{"formula": "LaSnTe₃", "sg": "No. 162", "xc": "MGGAC", "theoretical band gap [eV]": 1.0}